When Sc incorporated on the Hf sublattice (Sc<sub>Hf</sub>) (site 2 of 2) in monoclinic Hf<sub>4</sub>TiC<sub>5</sub> (space group C2/m, no. 12) (1 out of 12) is calculated with PBEsol, the energy of substitution is 1.09 eV. We ran revPBE on tetragonal ZrSn<sub>2</sub>GeO<sub>8</sub> (space group I-4, no. 82) and found that its hole conductivity effective mass (directional harmonic mean) is 2.939 m₀. We ran TPSS on La3Pt3In2Ga (space group Amm2) and found that its density of states N(E) averaged over approximately E<sub>F</sub> ± 0.4 eV is 0.643 states/eV per atom. We ran LDA on monoclinic HfTiGeSi<sub>3</sub> (100) (space group C2, no. 5) (d<sub>slab</sub> = 6.5 Å) and found that its computed energy band gap is 0.00 eV. We ran PBEsol on fcc gold (001) (d<sub>slab</sub> = 10.2 Å) and found that its WF is 5.17 eV. In the lab, it shows a work function of 5.47 eV (fcc, single crystal, (001) face). When 4H-silver (0001) (d<sub>slab</sub> = 7.0 Å) is calculated with r²SCAN+D3(BJ) (remark: doubtful: it includes the strain energy of another functional's geometry), the specific surface energy is 1.30 J m-2. When Ag (Fm-3m) is measured, the mean surface energy is 1.14 J/m² (crystal-vapour). When RhCo (space group R-3m) is calculated with PBE, the density of states N(E) averaged over approximately E<sub>F</sub> ± 0.2 eV is 1.403 states/eV per atom, the Fermi-surface average of v<sub>F</sub> is 3.495 10⁵ m/s, the degree of spin polarisation around E<sub>F</sub> is -37.85 % and the largest on-site spin moment is 1.995 Bohr magnetons. When the (010) facet of orthorhombic vanadium dioxide (VO<sub>2</sub>) (space group Pnma, no. 62) (d<sub>slab</sub> = 5.7 Å) is calculated with PBEsol, the largest on-site spin moment is 1.034 Bohr magnetons. We ran PBEsol on N incorporated on the O sublattice (N<sub>O</sub>) (4-fold site) in monoclinic AgCu<sub>7</sub>O<sub>4</sub> (space group P2/m, no. 10) (1 out of 8) and found that its energy of substitution is 2.34 eV. We ran SevenNet-0 (machine-learned potential) on the neutral P vacancy (V<sub>P</sub>) (site 2 of 4) in monoclinic Al<sub>3</sub>GaP<sub>4</sub> (space group Cm, no. 8) (pure-element reservoirs, 32-atom supercell) and found that its E<sub>f</sub> is 3.50 eV. We ran r2SCAN on FeB-type lanthanum monosilicide (010) (d<sub>slab</sub> = 6.0 Å) and found that its WF is 2.96 eV. When monoclinic lanthanum lutetium oxide (LaLuO<sub>3</sub>) (space group P2<sub>1</sub>/m, no. 11) is calculated with MACE-MPA-0 (machine-learned potential), the wavenumber of the lowest-lying optical phonon at the Brillouin zone centre (negative if imaginary) is 72.74 cm-1. When monoclinic Mg<sub>2</sub>Zn (space group C2/c, no. 15) is calculated with PBE, the formation energy per atom is -0.03 eV per atom. We ran HSE06 on trigonal Ge<sub>3</sub>Si (11-20) (space group P3m1, no. 156) (film thickness: 9.9 Å, termination: H) and found that its ionization energy is 4.92 eV. We ran r2SCAN on Cu incorporated on the Zn sublattice (Cu<sub>Zn</sub>) (site 3 of 5) in monoclinic CdZn<sub>5</sub>Se<sub>5</sub>Te (space group Cm, no. 8) (with 6.67% copper) and found that its cell parameter a is 15.28 Å, its cell length b is 4.063 Å, its c-axis lattice parameter is 9.836 Å, its average distance from the impurity site to the 4 nearest atoms is 2.429 Å and its atomic volume change ΔΩ/Ω<sub>0</sub> is -0.682 %. We ran PBEsol on Sb incorporated on the Sn sublattice (Sb<sub>Sn</sub>) (site 2 of 2) in orthorhombic NbSn<sub>2</sub> (space group Fddd, no. 70) (with 4.17% antimony) and found that its density of states N(E) averaged over approximately E<sub>F</sub> ± 0.4 eV is 0.524 states/eV per atom. When a nanosheet of trigonal platinum disulfide (PtS<sub>2</sub>) (space group P-3m1, no. 164) (layer count 1) is calculated with HSE03, the EA is 4.41 eV. We ran PET-OMat-S+D3(BJ) (machine-learned potential) on a nanosheet of monoclinic Sb<sub>4</sub>SeTe<sub>5</sub> (space group C2/m, no. 12) (layer count 1) and found that its cleavage energy is 0.39 J m-2. We ran MACE-MPA-0 (machine-learned potential) on Mo4Re (space group C2/m) and found that its wavenumber of the lowest-lying optical phonon at the Brillouin zone centre (negative if imaginary) is 106.9 cm-1. When the (11-20) surface of MnCoS2 (space group R-3m) (5.3 Å film) is calculated with LDA, the computed energy band gap is 0.00 eV. When Ir incorporated on the Rh sublattice (Ir<sub>Rh</sub>) (9-fold site) in hexagonal Rh<sub>2</sub>Al<sub>5</sub> (space group P6<sub>3</sub>/mmc, no. 194) (1 out of 8) is calculated with PBE, the density of states N(E) averaged over approximately E<sub>F</sub> ± 0.4 eV is 0.186 states/eV per atom. We ran PBEsol on orthorhombic Pb<sub>5</sub>SSe<sub>4</sub> (space group Immm, no. 71) and found that its computed minimum direct band gap is 0.340 eV. We ran PBE on a neutral C-on-Si antisite (3-fold site) in Si2CGe (space group P3m1) (36-atom cell) and found that its mean radial shift ⟨Δr⟩ of the defect's first neighbours (negative if inward) is -0.335 Å and its largest host-atom relaxation distance is 0.336 Å. We ran PET-MAD-S 1.6 (machine-learned potential) on a neutral Si interstitial in SrSi2 (space group P4332) (24-atom cell, Si-rich) and found that its E<sub>f</sub> is 2.48 eV. We ran PET-OMAD-S (machine-learned potential) on monoclinic Pt<sub>2</sub>AuAg (space group C2/m, no. 12) and found that its Hill shear modulus is 49.79 GPa, its polycrystalline Young's modulus (Hill) is 137.8 GPa, its Poisson's ratio (Hill) is 0.384, its isotropic aggregate V<sub>P</sub> is 3.806 km s⁻¹, its polycrystalline shear wave velocity is 1.650 km s⁻¹ and its elastic Debye temperature θ<sub>D</sub> is 221.2 K. When the neutral Te vacancy (V<sub>Te</sub>) in wurtzite magnesium telluride (space group P6<sub>3</sub>mc, no. 186) (biaxially strained by -0.5% in the (0001) plane, cell of 36 atoms) is calculated with HSE06@PBE, the computed widest band gap in the vicinity of the Fermi level is 1.994 eV and the computed ε(lowest unoccupied) − ε(highest occupied) is 1.994 eV. When undoped MgTe (β, wurtzite, P63mc) is measured, the band gap is 3.49 eV (direct). We ran PBEsol+U on the (100) facet of orthorhombic hafnium titanate (HfTiO<sub>4</sub>) (space group Pmn2<sub>1</sub>, no. 31) (d<sub>slab</sub> = 3.9 Å) and found that its EA is 2.98 eV. When trigonal SnGe<sub>2</sub>SeTe<sub>2</sub> (space group P3m1, no. 156) is calculated with HSE06, the computed minimum direct band gap is 0.470 eV. When rhombohedral Sn<sub>3</sub>Ge<sub>5</sub> (space group R3, no. 146) is calculated with r2SCAN, the density of states N(E) averaged over approximately E<sub>F</sub> ± 0.4 eV is 0.297 states/eV per atom. We ran PBE on P incorporated on the O sublattice (P<sub>O</sub>) (next to 1 Cd and 3 Zn) in rhombohedral CdZnO<sub>2</sub> (space group R3m, no. 160) (with 7.14% phosphorus) and found that its computed ε(lowest unoccupied) − ε(highest occupied) is 0.000 eV. We ran r2SCAN on Rb2Au2ICl5 (space group P1) and found that its CBM effective mass is 0.21 m₀. When orthorhombic SnSiO<sub>4</sub> (110) (space group C222<sub>1</sub>, no. 20) (d<sub>slab</sub> = 5.1 Å) is calculated with PBEsol, the ionization energy is 8.26 eV.